Computed values

ScCl₃···HN(CH₃)₂ reactant complex on the gas-phase protonolysis pathway to Sc(N(CH₃)₂)Cl₂ + HCl, calculated as a singlet; ωB97X-D3(BJ); entropy at 298 K and 1 bar relative to the separated reactants: -159.6 J/(mol K); total Hirshfeld charge on the first reactant's atoms: -0.34 e
a-Al₂O₃ with a surface OH coverage of 7.2 per nm², reaction Si(nPr)Cl3 → Si(nPr)Cl2* + Cl* (Si(nPr)Cl3 = trichloro(propyl)silane), 1.11 nm² surface unit cell; r²SCAN+rVV10 (remark: this method missed its lab check on barriers; includes a surface proton's move; one patch of a glass that a learned potential made; the slab has a lower form); activation barrier (from the adsorbed state): 0.92 eV
monoclinic hafnium oxide (P2₁/c), vacancy on the oxygen sublattice adjacent to a substitutional fluorine impurity at the oxygen site, 4-fold Hf-coordinated O site (mean distance 2.20 Å) and 3-fold Hf-coordinated O site (mean distance 2.08 Å), total magnetic moment 0 μB for q = -1 and 1 μB for q = -2; HISS (remark: a lower electronic state was found; such values missed their lab check); vertical photoionization energy (electron release from charge -2): 1.10 eV
substitutional Ga at the W site 5.1 Å below the Si-terminated (112) surface of tetragonal WSi₂; r²SCAN+rVV10 on rescaled rev-vdW-DF2 geometries (remark: the same calculation in rev-vdW-DF2 missed its lab check on pure metals); substitution energy (Ga taken from gaseous GaH3 minus 3/2 H2, W returned to solid W): 1.96 eV
gas-phase conversion of WF₆ to W(SiCl₃)F₅ via silylation by SiHCl₃ with release of HF; ωB97M-V//ωB97X-D3(BJ); Eckart tunneling factor at the highest transition state (100 °C): 1.9; Eckart tunneling factor at the highest transition state (200 °C): 1.4; Eckart tunneling factor at the highest transition state (300 °C): 1.3; Eckart tunneling factor at the highest transition state (400 °C): 1.2
the reaction SiFI* → SiF* + I* on Si-terminated MnP-type RhSi(011) (axes b < a < c); RPBE//rev-vdW-DF2; activation barrier from the adsorbed reactant: 0.34 eV
CH₄ adsorbed on the Ru(0001) surface; r²SCAN+rVV10//rev-vdW-DF2 (remark: the same calculation in rev-vdW-DF2 missed its lab check on binding energies); harmonic free energy of adsorption at 10 Pa (200 °C): 0.61 eV; harmonic free energy of adsorption at 10 Pa (300 °C): 0.76 eV; harmonic free energy of adsorption at 10 Pa (400 °C): 0.91 eV
alpha-quartz silica, aluminum interstitial; DFT (r2SCAN); Bader charge of the Al atom (defect charge +3): 2.60 e; Bader charge of the Al atom (defect charge +1): 2.59 e; Bader charge of the Al atom (defect charge -1): 2.34 e
amorphous In-Zn oxide (In:Zn = 1:3), In atom (bonded to 6 O at 2.12 to 2.35 Å), defect-free, quenched sample 4; DFT (r2SCAN) (remark: such values missed their lab check, which had only other elements; a learned potential made the glass; the sign means little, as η is near 1); quadrupole coupling C_Q of ¹¹⁵In: 135 MHz; field-gradient asymmetry η: 0.97
gas-phase ion-pair formation e⁻ + Ti(NMe2)2(OH) → Ti(NMe2)(OH)⁺ + NMe2⁻ + e⁻; B2GP-PLYP-D3(BJ)//ωB97X-D3(BJ) (remark: not checked against measurements); thermochemical threshold energy at 0 K: 9.25 eV
amorphous indium gallium zinc oxide with an atomic ratio of In:Ga:Zn = 2:1:1, In atom (bonded to 6 O; 3.66 Å from the defect) at interstitial H (charge +1; as a hydroxyl; nearest metals Zn at 2.4 Å, Ga at 2.5 Å, In at 2.7 Å, Zn at 2.8 Å and Ga at 3.1 Å); DFT (r2SCAN) (remark: not checked against measurements; a learned potential made the glass; without the cell's charged background, about 0.2 eV higher per unit of positive charge; with the core hole its sign may differ); initial-state In 1s binding-energy shift (relative to its element's mean in the defect-free film): 0.10 eV; initial-state In 1s binding-energy shift (relative to the same atom without the defect): -0.01 eV
H₂O* → OH* + H* on Mo(110) precovered with 15.2 O/nm², 1.12 nm² surface supercell; harmonic transition-state theory on RPBE//rev-vdW-DF2 (remark: the barrier may be too high, as the path starts above the reactants' lowest state; the surface itself rearranges; the layer rearranges into a higher form than its reference, and a lower one may exist); log10 of the reaction probability per collision from the gas (300 °C, if the layer doesn't block it): -34.3
InGaZnO4 (P2/m), Al on Zn's site next to interstitial F, with its cations ordered, in its lowest form at each charge; DD-r²SCAN (remark: not checked against measurements); lowest principal value of the elastic dipole (positive if it expands the crystal) (charge 0): -0.7 eV; middle principal value of the elastic dipole (positive if it expands the crystal) (charge 0): 10.5 eV; highest principal value of the elastic dipole (positive if it expands the crystal) (charge 0): 11.5 eV
vacuum-separated ZrO₂ (110) slab containing 8 cation layers and constructed from the monoclinic structure (space group P21/c), biaxial strain ε = +1.5%, bare surfaces; HSE06 on r²SCAN+rVV10 geometries (remark: not checked against measurements); surface energy (mean of both faces, relative to the equally strained crystal): 1.3 J/m²; energy relative to the bulk monoclinic (P21/c) phase without strain: 426.2 meV per cation; energy of the equally strained crystal that it was cut from relative to the bulk monoclinic (P21/c) phase without strain: 13.6 meV per cation; magnitude of the difference between its faces' vacuum levels: 0.00 eV
amorphous indium gallium zinc oxide with an atomic ratio of In:Ga:Zn = 1:1:2, O atom (bonded to 3 In and 1 Zn at 2.12 to 2.21 Å), quenched, defect-free, sample ID 6; LAK on r²SCAN geometries (remark: such values missed their lab check; a learned potential made the glass); quadrupole coupling C_Q of ¹⁷O: 2.48 MHz
Ti(NMe2)4 adsorbed on a free monolayer of WSe2, coverage 0.66 per nm², intact; RPBE-D3//r²SCAN+rVV10 (remark: not checked against measurements); adsorption energy (negative if bound): -0.82 eV